compound; space group; system; method; remark; result
baddeleyite-type hafnium oxide; -; Al(Hf), net magnetization 2 μB (q = +1), 1 μB (q = 0); DD-r2SCAN; "the same atoms are lower as another defect; the host also self-traps holes; such values missed their lab check"; vertical photoionization energy (hole release from charge +1) 2.27 eV
monoclinic IGZO (InGaZnO4); P2/m; Al(Ga)–Vac(O) center, cations ordered, O site, first shell of 1 Ga + 3 In with mean distance 2.15 Å, m_tot = 1 μB at q = +1 and 0 μB at q = 0, metastable (not lowest-energy) state at q = 0; r²SCAN; "one charge is never the lowest (negative U); the pair isn't bound at some charges; one charge would lose its carrier to a band; such energies were too low in their lab check"; "vertical photoionization energy (electron release from charge 0) 0.72 eV; vertical emission energy if radiative (hole capture at charge 0) 1.07 eV"
β-silicon nitride; P63/m; Si(i), μ_tot(q = -3) = 1 μB, μ_tot(q = -4) = 0 μB, q = -3 in a metastable atomic configuration; HISS; "an unsure charge correction; such values missed their lab check"; "vertical photoionization energy (electron release from charge -4) 2.13 eV; vertical emission energy if radiative (hole capture at charge -4) 4.49 eV"
α-quartz silica; -; F(O), net magnetization 0 μB (q = +1), 1 μB (q = 0); r²SCAN; "one charge is never the lowest (negative U); such energies were too low in their lab check"; "vertical photoionization energy (electron release from charge 0) 5.19 eV; vertical emission energy if radiative (hole capture at charge 0) 1.42 eV"
wurtzite GaN; P63mc; Ga on N's site, net spin 1 μB at charge -1 and 0 μB at charge -2; HSE; such energies were too low in their lab check; "vertical photoionization energy (electron release from charge -2) 0.57 eV; vertical emission energy if radiative (hole capture at charge -2) 2.64 eV"